Task: estimate the r2SCAN molecular dynamics result for one impact of a neutral 50 eV Ar atom on α-quartz SiO2(0001) with 9.7 geminal silanols per nm², after 6.3 exchanges per nm² of OH for F (incident along the normal, on a line that passes 0.42 Å from F at the top and 1.70 Å from H 0.1 Å below the top, slab at 0 K, depths below the host's highest atom, negative above it) (remark: the total energy wasn't well conserved; one trajectory, not a mean).
Answer: kinetic energy (KE) of the substrate atoms at a simulation time of 29.4 fs 31.55 eV, kinetic energy (KE) of the substrate atoms at a simulation time of 39.9 fs 26.09 eV, kinetic energy (KE) of the substrate atoms at a simulation time of 95.5 fs 17.23 eV, kinetic energy (KE) of the substrate atoms at a simulation time of 131.1 fs 13.31 eV, kinetic energy (KE) of the substrate atoms at a simulation time of 157.7 fs 16.26 eV and kinetic energy (KE) of the substrate atoms at a simulation time of 210.6 fs 14.84 eV

Task: estimate the r2SCAN molecular dynamics result for one impact of a neutral 25 eV H atom on surface obtained by adding 10.2 Cl atoms per nm² to pristine Si(100) with tilted dimers in p(2×2) order (perpendicular incidence, target point 0.1 Å from the highest Si, line 1.85 Å from Cl lying 1.0 Å above the top and 0.10 Å from Si lying at the top, substrate at 0 K, depth zero at the host's highest atom and negative above it) (remark: the pseudopotentials make the closest collision's repulsion too low; one trajectory, not a mean).
Answer: kinetic energy (KE) of the substrate atoms at a simulation time of 5.5 fs 2.72 eV, kinetic energy (KE) of the substrate atoms at a simulation time of 6.6 fs 2.86 eV, kinetic energy (KE) of the substrate atoms at a simulation time of 7.5 fs 2.76 eV, kinetic energy (KE) of the substrate atoms at a simulation time of 8.5 fs 2.63 eV, kinetic energy (KE) of the substrate atoms at a simulation time of 9.5 fs 2.45 eV and kinetic energy (KE) of the substrate atoms at a simulation time of 50.1 fs 0.79 eV

Q: What does r2SCAN molecular dynamics give for one impact of a neutral 25 eV Ne atom on rearranged form of amorphous Si3N4 with NH2 and NH (incident along the normal, aimed at a point 0.1 Å from the highest Si atom, on a line that passes 0.60 Å from H 0.7 Å above the top and 0.66 Å from N at the top, slab at 0 K, depths below the host's highest atom, negative above it) (remark: one trajectory, not a mean; a learned potential made the glass)?
A: The kinetic energy (KE) of the substrate atoms at a simulation time of 0.8 fs is 0.00 eV, the kinetic energy (KE) of the substrate atoms at a simulation time of 5 fs is 0.00 eV, the kinetic energy (KE) of the substrate atoms at a simulation time of 9.3 fs is 0.02 eV, the kinetic energy (KE) of the substrate atoms at a simulation time of 13.6 fs is 1.05 eV, the kinetic energy (KE) of the substrate atoms at a simulation time of 17.8 fs is 5.64 eV and the kinetic energy (KE) of the substrate atoms at a simulation time of 19.7 fs is 7.94 eV.

Task: estimate the r2SCAN molecular dynamics result for one impact of a neutral 75 eV Ar atom on uncovered Mo(110) substrate (launched straight down at a 0 K slab, toward a spot 0.1 Å from the middle of the widest space between top atoms, on a line 1.56 Å from one top Mo and 1.72 Å from a second, depths counted down from the highest host atom, negative values lying above it) (remark: one trajectory, not a mean).
Answer: kinetic energy (KE) of the substrate atoms at a simulation time of 305.7 fs 19.32 eV, kinetic energy (KE) of the substrate atoms at a simulation time of 349.4 fs 17.11 eV and kinetic energy (KE) of the substrate atoms at a simulation time of 685 fs 11.72 eV